First-principles data

- TiNbCu2 (Pmm2): PBE ρ_calc 7.440 g cm⁻³, mean nearest-neighbour distance 2.706 angstrom, length of lattice vector a 2.730 angstrom, lattice constant b 4.663 angstrom, c-axis length 4.697 angstrom, ⟨d⟩ from the Nb site to its 12 NNs 2.767 angstrom
- AuCuNiSn (F-43m): PBEsol ρ_calc 12.06 g cm⁻³, mean nearest-neighbour distance 2.696 angstrom, length of lattice vector a 6.225 angstrom, ⟨d⟩ from the Au site to its 8 NNs 2.696 angstrom
- LiBr2F (P4/mmm): LDA ρ_calc 3.828 g cm⁻³, mean nearest-neighbour distance 2.351 angstrom, length of lattice vector a 3.335 angstrom, c-axis length 7.245 angstrom, ⟨d⟩ from the Li site to its 4 NNs 2.358 angstrom
- cubic strontium titanate, +1.5% biaxial strain in the (001) plane: PBEsol ρ_calc 5.044 g cm⁻³, mean nearest-neighbour distance 2.116 angstrom, shortest Ti–X distance (X in the first shell) 1.931 angstrom, longest Ti bond length in the first coordination shell 1.977 angstrom, strain perpendicular to the (001) plane -0.845 % [measured: unstrained SrTiO3 (cubic, Pm-3m): density 5.11 g/cm³]
- GaAl2P3 (Cmc2_1), Cmc21 order with 44% unlike pairs: PBE ρ_calc 2.873 g cm⁻³, mean nearest-neighbour distance 2.379 angstrom, length of lattice vector a 3.888 angstrom, lattice constant b 20.17 angstrom, c-axis length 6.386 angstrom
- TlBi (P4/mmm): PBE+D3(BJ) ρ_calc 11.24 g cm⁻³, mean nearest-neighbour distance 3.397 angstrom, length of lattice vector a 3.397 angstrom, c-axis length 5.293 angstrom, ⟨d⟩ from the Tl site to its 8 NNs 3.486 angstrom
- Hf2SSe3 (P3m1): PBE+D3(BJ) ρ_calc 7.363 g cm⁻³, mean nearest-neighbour distance 2.622 angstrom, length of lattice vector a 3.684 angstrom, c-axis length 12.01 angstrom, ⟨d⟩ from the Hf site to its 6 NNs 2.634 angstrom
- InAgO (Cmme): LDA ρ_calc 7.705 g cm⁻³, mean nearest-neighbour distance 2.130 angstrom, length of lattice vector a 6.720 angstrom, lattice constant b 8.641 angstrom, c-axis length 3.543 angstrom, ⟨d⟩ from the Ag site to its 2 NNs 2.081 angstrom